DFT results

- vertical MoS<sub>2</sub>/BiI<sub>3</sub> heterostructure of monolayers: HSE06 with r2SCAN's spin-orbit shift calculated bandgap of BiI<sub>3</sub> 2.164 eV, calculated bandgap of MoS<sub>2</sub> 2.074 eV
- film of ZrAl<sub>3</sub> on Ge(001): r2SCAN with HSE06 band edges (remark: this method failed its lab check) Schottky barrier height for electrons 0.37 eV, Schottky barrier height for holes 0.28 eV
- P3<sub>1</sub>21 Te(10-10)/I4<sub>1</sub>/amd HfSiO<sub>4</sub>(100) heterostructure: r2SCAN+rVV10 with HSE06 band edges ΔE<sub>v</sub> (Te relative to HfSiO<sub>4</sub>) 3.59 eV, ΔE<sub>c</sub> (Te relative to HfSiO<sub>4</sub>) -3.29 eV
- Fm-3m HoAs(100) on Cmcm InI(111): r2SCAN+rVV10 (remark: this method failed a lab check: work of separation) interface separation energy 0.65 J m⁻²
- P2<sub>1</sub>/c As<sub>2</sub>Se<sub>3</sub>(010)/Cccm SrGa<sub>2</sub>Te<sub>4</sub>(010): r2SCAN+rVV10 interface separation energy 0.32 J m⁻², shortest film–substrate distance 3.10 Å, interfacial dipole 0.28 eV
- a-Ga<sub>0.6</sub>Ge<sub>0.4</sub>O<sub>1.7</sub>/GaN: r2SCAN with hybrid band edges (remark: a learned potential made the glass) valence band discontinuity (barrier for holes) 1.673 eV
- C2/c Y2SiO5(11-1) on P42/mmc PtS(112): r2SCAN+rVV10 interface separation energy 1.16 J m⁻², shortest film–substrate distance 2.02 Å, interfacial dipole -1.51 eV
- a-Al<sub>0.6</sub>Ge<sub>0.4</sub>O<sub>1.7</sub>/4H-SiC: dielectric-dependent PBE0 (remark: a learned potential made the glass) calculated insulator band gap 6.773 eV
- P2<sub>1</sub>/c HfO<sub>2</sub>(11-1)/P-4m2 CdZnTe<sub>2</sub>(100) [zincblende (110)] heterostructure: r2SCAN+rVV10 with HSE06 band edges ΔE<sub>v</sub> (HfO<sub>2</sub> relative to CdZnTe<sub>2</sub>) -2.55 eV, ΔE<sub>c</sub> (HfO<sub>2</sub> relative to CdZnTe<sub>2</sub>) 1.58 eV
- Immm K2PtS2(011) on F-43m BAs(110): r2SCAN+rVV10 interface separation energy 0.38 J m⁻², shortest film–substrate distance 3.30 Å, interfacial dipole -1.65 eV
- amorphous Si0.8B0.2O1.9 on Si: r2SCAN with hybrid band edges (remark: a learned potential made the glass; this method failed its lab check) conduction band discontinuity (Si<sub>0.8</sub>B<sub>0.2</sub>O<sub>1.9</sub> relative to Si) 3.015 eV, valence band discontinuity (barrier for holes) 5.987 eV
- Pm-3m HoHg(100) on P63mc InN(10-10): r2SCAN+rVV10 shortest film–substrate distance 2.35 Å, interfacial dipole -0.70 eV